Calculated properties

* tetragonal LiRbSe (space group P4/nmm), under uniaxial strain of +1.2% in the [100] direction: PBE0@PBE calculated smallest direct gap 4.143 eV
* P2-sodium cobalt oxide: PET-OMat-S (machine-learned potential) bulk modulus 135 GPa
* trigonal NbHf4S8Te2 (space group P3m1), under uniaxial strain of +2% in the [11-20] direction: PBEsol+DMFT largest lasting moment of a d shell in the paramagnet 0.312 μB, largest instantaneous moment of a d shell 1.756 μB, mass enhancement of the quasiparticles 1.175
* tetragonal Zn4Co3Fe (space group P4/mmm), under biaxial strain of -3% in the (001) plane: DFT (PBEsol) density of states within about 0.2 eV of the Fermi level 1.279 states/eV per atom, spin polarisation near the Fermi level -73.58 %, largest spin moment on one atom 2.305 μB, energy relative to the unstrained cell 11.51 meV/atom, mean in-plane stress, positive in tension -5.683 GPa
* LiFeBr2I2 (space group C2): SevenNet-0 (machine-learned potential) volume 37.3 Å³/atom
* cubic MgBa2SeO6 (space group Fm-3m): sX-LDA reflectance at 589 nm 11.28 %, refractive index at 589 nm 2.012, extinction coefficient at 589 nm 0.000, refractive index at 193 nm 2.057, extinction coefficient at 193 nm 0.039
* orthorhombic PdCu2PtLa4 (space group Pmm2): DFT (PBEsol) volume 24.3 Å³/atom
* InAl6P2As5 (space group Imm2): PET-OMAD-S (machine-learned potential) (remark: without LO-TO splitting) top optical phonon 431 cm-1
* trigonal Cd2SeTe (space group P3m1): vdW-DF2 volume 35.9 Å³/atom
* triclinic C2H8ClNOGe (space group P-1), at a pressure of 3 GPa: r²SCAN+D3(BJ) volume 9.0 Å³/atom
* rhombohedral HfSeCl2 (space group R3m): DFT (PBEsol) (remark: doubtful: the cell is unstable against strain in DFT) shear modulus (Hill average) 25.90 GPa, Young's modulus (Hill average) 70.20 GPa, elastic constant C11 135.7 GPa, elastic constant C12 108.1 GPa, elastic constant C13 34.10 GPa, elastic constant C33 123.5 GPa
* Sc4S (space group Cmce): TM density of states within about 0.2 eV of the Fermi level 1.348 states/eV per atom
* rhombohedral In4CuNi2 (space group R-3m): MACE-MPA-0 (machine-learned potential) (remark: without LO-TO splitting) top optical phonon 203 cm-1
* cubic PdPtSi2 (space group Fm-3m): LDA (VWN) density of states within about 0.2 eV of the Fermi level 0.316 states/eV per atom, mean Fermi velocity 9.272 10⁵ m/s
* trigonal Pt2CoTi3Si3 (space group P3m1), under biaxial strain of +2% in the (0001) plane: r2SCAN meta-GGA density of states within about 0.2 eV of the Fermi level 0.576 states/eV per atom, energy relative to the unstrained cell 8.412 meV/atom, mean in-plane stress, positive in tension 4.243 GPa
* tetragonal NaF5 (space group I41/amd): PET-MAD-S 1.6 (machine-learned potential) lowest optical phonon at the zone centre (negative if imaginary) -329.3 cm⁻¹
* CuGa2PS2 (space group I-4m2), +4.5% uniaxial strain along [001], other dimensions held: revTPSS hole mass (harmonic mean over directions) 0.293 m_e
* In2GaTe2S (space group P4mm), at 3 GPa: r²SCAN+D3(BJ) lattice constant a 3.615 Å, lattice constant c 12.08 Å, density 6.173 g/cm³, mean distance to the nearest neighbour 2.804 Å, shortest distance from Te to its first shell of neighbours 2.783 Å, longest distance from Te to its first shell of neighbours 3.053 Å
* rhombohedral Pb2Ir3Sc2 (space group R3m): r2SCAN meta-GGA density of states within about 0.2 eV of the Fermi level 0.318 states/eV per atom
* hexagonal MoReP2 (space group P63/mmc): HSE06 hybrid DFT elastic constant C33 541.7 GPa, elastic constant C44 211.5 GPa, Poisson's ratio (Hill average) 0.266, longitudinal speed of sound in a polycrystal 6.718 km/s, transverse speed of sound in a polycrystal 3.795 km/s, elastic Debye temperature 521.9 K
* monoclinic InHg2NaS4 (space group Cm): r2SCAN meta-GGA mean distance from the Na site to its 4 nearest neighbours 2.649 Å
* cubic Sn4As3P (space group Pm-3m): DFT-LDA (remark: doubtful) density of states within about 0.2 eV of the Fermi level 0.282 states/eV per atom
* hexagonal Ga2Co4TaSc (space group P-6m2): N12 (remark: doubtful: it includes the strain energy of another functional's geometry) energy of formation -0.36 eV/atom
* orthorhombic Ag5Cu (space group Cmmm), under biaxial strain of +1.5% in the (001) plane: EAM (force field) volume 16.3 Å³/atom